{"compound": "cubic V2AlO4", "method": "r2SCAN", "incompressibility [GPa]": 217}
{"compound": "CoBiYO6", "space_group": "No. 2", "method": "r2SCAN+U+rVV10", "formation energy per atom [eV/atom]": -1.75}
{"compound": "CuGe2N3", "space_group": "Cmc21", "method": "r2SCAN", "volume [Å³ per atom]": 12.2}
{"compound": "ZrYO2N", "space_group": "No. 73", "method": "r2SCAN", "atomisation energy per atom [eV/atom]": 7.11}